UAl(041) surface (Cmcm)
functional: r2SCAN
surface energy γ: 1.27 J m⁻²